| formula | space group | system | experiment | theory | remark | result |
|---|---|---|---|---|---|---|
| MnZn(110) surface | Pm-3m | t_film = 6.2 Å | - | PBEsol | - | average DOS within approximately ±0.2 eV of the Fermi level 0.857 states/eV per atom; degree of spin polarisation around EF -54.69 %; maximum local spin moment 3.366 Bohr magnetons |
| alpha-LiAlO2(11-20) surface | - | t_film = 12.7 Å | - | PBE | - | average nearest-neighbor distance 1.917 Å; film thickness t from the outermost nuclear positions 11.34 Å; minimum distance between any two atoms 1.776 Å |
| LiSbSeS | Cc | - | - | WC | doubtful: it includes the strain energy of another functional's geometry | LiSbS2–LiSbSe2 mixing energy (C2/c endmembers as reference) 7.977 meV per atom |
| orthorhombic PdGe(010) surface | - | t_film = 3.6 Å | - | PBE | - | work function Φ 4.8 eV |
| AlB3N4 | P3m1 | (11-20) surface, 6.8 Å film | - | PBE | - | average nearest-neighbor distance 1.550 Å; film thickness t from the outermost nuclear positions 6.115 Å; minimum distance between any two atoms 1.413 Å |
| Cu6SnGe | Pmm2 | neutral Sn-on-Ge antisite, 32-atom cell, from the pure elements | - | PBEsol | - | defect formation energy 0.1 eV |
| TiSnS3Se | P3m1 | neutral Sn antisite on the Ti site, 24-site supercell, all Δμ = 0 relative to the elemental phases | - | LDA | doubtful: it includes the strain energy of another functional's geometry | defect formation energy 3.0 eV |
| WTiSi2 | P-6m2 | (010) surface, 4.5 Å film | - | PBE | - | average DOS within approximately ±0.2 eV of the Fermi level 0.995 states/eV per atom |
| ordered Sn0.25Ge0.125Si0.625 | Cmm2 | neutral Sn vacancy, 32-site supercell, all Δμ = 0 relative to the elemental phases | - | PBEsol | - | defect formation energy 2.2 eV |
| hexagonal CdS(11-20) surface | - | t_film = 4.1 Å | - | r2SCAN | - | γ_surf 0.4 J/m^2 |
| HfWCN | P3m1 | - | - | PBEsol | - | incompressibility 315 GPa |
| Co | Fm-3m | (111) surface, 8.0 Å film | - | PBEsol | - | average nearest-neighbor distance 2.394 Å; film thickness t from the outermost nuclear positions 5.915 Å; minimum distance between any two atoms 2.394 Å |
| rutile TiO2(001) surface | P42/mnm | t_film = 8.9 Å | bulk TiO2 (rutile, P42/mnm): band gap 3.1 eV (nominal reported gap) | HSE06 | - | computed energy band gap 4.0 eV |
| zinc-blende GaN | F-43m | Pb substituting for Ga, 1 in 16 | - | RPBE+D3 | doubtful: it includes the strain energy of another functional's geometry | substitutional energy 3.6 eV |
| AgTlSe(010) surface | Pnma | t_film = 9.4 Å | - | PBE | - | ionization potential (IP) 4.8 eV |
| ordered Si0.625Ge0.375 | P-43m | - | - | PBEsol | - | mixing enthalpy (reference states: Si and Ge, both in space group Fd-3m) 19.78 meV per atom |
| Hf2PtCu(110) surface | P4/mmm | t_film = 9.4 Å | - | PBEsol | - | average DOS within approximately ±0.2 eV of the Fermi level 0.944 states/eV per atom |
| HfSe2 | P-3m1 | at a (0001) biaxial strain of -1% | - | LDA | - | computed electronic gap between occupied and empty levels 0.063 eV |
| NbMoS4 | P-3m1 | - | - | optB88-vdW | doubtful | average DOS within approximately ±0.4 eV of the Fermi level 0.356 states/eV per atom |
| cubic BAs(110) surface | - | t_film = 11.8 Å | - | r2SCAN | - | γ_surf 1.6 J/m^2 |
| ordered Hf0.5Zr0.5Se2 | P-3m1 | at a (0001) biaxial strain of +1.5% | - | rev-vdW-DF2 | - | length of lattice vector a 3.784 Å; lattice constant c 12.26 Å |
| ordered Sr0.375Ca0.625 | I4/mmm | - | - | PBE | - | E_f 0.0 eV per atom |
| Sc3Sb3SeS2Te6 | - | isolated sheet | - | PBE | doubtful: the cell and its end members may not have kept one structure | mixing energy relative to isostructural ScSbSeTe2 and ScSbSTe2 sheets 0.625 meV per atom |
| In2Al3P4As | Cm | Hf substituting for In, 1 in 6 | - | PBEsol | - | substitutional energy 0.5 eV |
| ordered Hf0.25Ti1.75N | Amm2 | substitutional S on the N site (site 1 of 3), substituted fraction x = 1/8 | - | PET-OMat-S (machine-learned potential) | - | substitutional energy 1.9 eV |
| cubic SrTiO3 | Pm-3m | substitutional La on the Sr site, substituted fraction x = 1/8 | - | PBEsol | doubtful: the cell's symmetry or starting geometry may have kept it from a lower structure | substitutional energy -1.1 eV |
| B2 PdCu | Pm-3m | - | a = 2.99 Å (CsCl type) | PBE | - | length of lattice vector a 3.015 Å; crystal density 10.29 g/cm3; average nearest-neighbor distance 2.611 Å; minimum distance between any two atoms 2.611 Å |
| SnSeTe | - | isolated sheet | - | PW91+SOC | - | average DOS within approximately ±0.4 eV of the Fermi level 0.358 states/eV per atom |
| NiFe(10-10) surface | R-3m | t_film = 4.3 Å | - | PBEsol | - | average nearest-neighbor distance 2.374 Å; film thickness t from the outermost nuclear positions 3.297 Å; minimum distance between any two atoms 2.329 Å |
| ZnSnO3(001) surface | C2/m | t_film = 7.6 Å | - | PBE | - | electron affinity 6.0 eV |
| SnGeS2 | Pmc21 | sheet, 1 layer | - | rev-vdW-DF2 | doubtful | ionization potential (IP) 4.8 eV |
| SnGe3Si2N8 | Pm | substitutional Ga on the Ge site (site 2 of 3), substituted fraction x = 1/6 | - | PBEsol+D3 | doubtful: the moment doesn't fit the electron count, so bands are partly filled on this k-mesh | computed maximum gap around the Fermi energy 1.968 eV; computed electronic gap between occupied and empty levels 0.000 eV |